- SrMg8Ga4 (I4/mmm): r2SCAN CIELAB lightness L* 89, CIELAB a* 1, color parameter b* 0.00, C* 1
- Ra2PaAmO6 (Fm-3m): r2SCAN DOS effective mass m_d* of the conduction band 5.7 m0, effective density of states in the conduction band at room temperature 3.4e+20 per cm³, ΔE to next CB (same spin) 0.83 eV, effective mass of a hole (m*_h) 18 m0, m*_DOS,h 26 m0, valence band effective density of states N_v at room temperature 3.3e+21 per cm³
- C14H8Cl2N2O (P-1): r²SCAN + spin-orbit coupling r2SCAN gap with SOC 3.27 eV
- W3MoTe2Se2S4 (P3m1): r²SCAN+rVV10 Im ε_inter at ħω = 3 eV 14, Im ε_inter at ħω = 5 eV 13
- Ba2NbF8 (Cm): HSE06 computed minimum direct band gap 2.33 eV
- Bi3SbTe6 (P2_1/m): r²SCAN+rVV10 electron band mass 0.23 m0
- IrPt2Sb6 (P-31m), 193Ir Mössbauer spectrum: r2SCAN Ir Mössbauer shift δ (w.r.t. Ir metal) -0.79 mm/s
- Ag5Au3S4 (P1): r2SCAN ratio of bulk to shear moduli (K/G) 5.55, P-wave velocity V_P 2.74 km/s, shear sound velocity 1.04 km/s, average speed of sound 1.18 km/s, Debye temperature 128 K, minimum lattice thermal conductivity 0.35 W/mK
- Mg8AuGa2 (C2/m): r2SCAN orbital-resolved DOS at E_F for Au 5d (eV⁻¹ per Au atom) 0.037, orbital-resolved DOS at E_F for Ga 4s (eV⁻¹ per Ga atom) 0.048, orbital-resolved DOS at E_F for Ga 4p (eV⁻¹ per Ga atom) 0.58
- Mg3In2Sn3 (C2): r2SCAN ħω_p (intraband, unscreened) 5.75 eV, lowest principal unscreened plasma frequency 4.75 eV, lowest-energy plasmon 12.27 eV, localised surface plasmon Q factor (−ε_1/ε_2) for 633 nm light 1.1, percentage of solar radiation absorbed by an opaque slab 19 %, visible transmittance T_vis at a film thickness of 10 nm 13 %
- SrAg4As2 (P4_2/mnm): r2SCAN elastic modulus c11 111 GPa, elastic modulus c12 54.7 GPa, elastic modulus c13 54.6 GPa, elastic modulus c33 119 GPa, elastic modulus c44 31.9 GPa, elastic modulus c66 28.3 GPa
- Pd2GeSb (Pmc21): r2SCAN DOS(E_F) 0.41 per eV per atom